Simulation summary

tetragonal Al4SiTe4 in #82, (121) slab by r2SCAN meta-GGA -> surface energy per unit area 0.6 J/m²
tetragonal CaPb4Se5 in #87, (110) slab by r²SCAN+rVV10 -> surface energy per unit area 0.5 J/m²
Cu3Si2 in R-3m, (01-12) surface by r2SCAN meta-GGA -> surface energy per unit area 1.0 J/m²
HfW2O8 in C2/m, (001) surface by r2SCAN meta-GGA (remark: may be polar) -> surface energy per unit area 2.0 J/m²
trigonal CaCdS2 in #156, (11-21) slab by r2SCAN meta-GGA -> surface energy per unit area 0.6 J/m²
cubic AgScSe2 in #227, (110) slab by r2SCAN meta-GGA -> surface energy per unit area 0.5 J/m²
NbTcB3 in Cmcm, (111) surface by r2SCAN meta-GGA -> surface energy per unit area 2.5 J/m²
monoclinic Cu2ZnSiSe3S in #8, (001) slab by r2SCAN meta-GGA (remark: may be polar) -> surface energy per unit area 1.0 J/m²
ScIr(BO3)2 in R-3, (10-14) surface by r2SCAN meta-GGA -> surface energy per unit area 1.3 J/m²
trigonal BaLa4Si3O13 in #147, (0001) slab by r2SCAN meta-GGA -> surface energy per unit area 0.7 J/m²
orthorhombic CaGa2O4 (monocalcium gallate) in #62, (010) slab by DFT (PBEsol) -> surface energy per unit area 1.1 J/m²
orthorhombic Sc3SbTe2 in #71, (105) slab by r²SCAN+rVV10 -> surface energy per unit area 0.7 J/m²
rhombohedral GaAs3 in #160, (0001) slab by r²SCAN+rVV10 -> surface energy per unit area 0.3 J/m²
orthorhombic GeClF in #62, (001) slab by r²SCAN+D4 -> surface energy per unit area 0.2 J/m²
orthorhombic TiTa5W5B2 in #38, (110) slab by r2SCAN meta-GGA -> surface energy per unit area 3.1 J/m²
orthorhombic CdTa2O6 (cadmium metatantalate) in #62, (100) slab by r2SCAN meta-GGA -> surface energy per unit area 1.2 J/m²
rhombohedral InTe (indium(II) telluride) in #160, (11-20) slab by r²SCAN+rVV10 -> surface energy per unit area 0.6 J/m²
cubic MnNbTe in #216, (331) slab, no spin by r²SCAN+rVV10 (remark: may be polar) -> surface energy per unit area 2.1 J/m²
orthorhombic ZrSnO4 in #47, (111) slab by r2SCAN meta-GGA -> surface energy per unit area 1.5 J/m²
tetragonal Zn4Al2Te5 in #141, (103) slab by r²SCAN+rVV10 -> surface energy per unit area 0.6 J/m²
trigonal Mn3CoNi2 in #164, (10-13) slab by r2SCAN meta-GGA -> surface energy per unit area 2.5 J/m²
MgCdAs4 in F222, (131) surface by r²SCAN+rVV10 (remark: may be polar) -> surface energy per unit area 0.7 J/m²
cubic IrInAs in #216, (111) slab by r2SCAN meta-GGA -> surface energy per unit area 0.7 J/m²
K2MoO4 in C2/m, (20-1) surface by r²SCAN+rVV10 -> surface energy per unit area 0.3 J/m²
cubic Ni6PtO8 in #225, (210) slab by r²SCAN+U (remark: may be polar) -> surface energy per unit area 1.8 J/m²
Ba9La2Ti12O36 in P3m1, (01-11) surface by r2SCAN meta-GGA -> surface energy per unit area 1.2 J/m²
GaSn2Br5 in I4/mcm, (310) surface by r²SCAN+rVV10 -> surface energy per unit area 0.2 J/m²
C15 Laves phase BaPd2, (331) slab by r2SCAN meta-GGA -> surface energy per unit area 0.9 J/m²
LiNbO3-type FeInO3, (0001) slab by r²SCAN+U (remark: may be polar) -> surface energy per unit area 1.4 J/m²
VCr2MnAl in R3m, (01-15) surface by r2SCAN meta-GGA (remark: may be polar) -> surface energy per unit area 2.4 J/m²
monoclinic CaNi3O5 in #11, (10-1) slab by r2SCAN meta-GGA -> surface energy per unit area 1.1 J/m²
SrCdSn2O6 in P-1, (001) surface by r2SCAN meta-GGA -> surface energy per unit area 0.6 J/m²